{"formula": "a single Mo adatom on Pt(111) under 3% of biaxial tension", "xc": "GGA-PBEsol", "distance to the nearest Pt atom (at the easiest hop's saddle) [Å]": 2.30, "height above the clean surface's outermost atom (at the easiest hop's saddle) [Å]": 1.46, "Bader charge (at the easiest hop's saddle) [e]": 0.97, "magnitude of its Hirshfeld spin moment (at the easiest hop's saddle) [μB]": 0.00}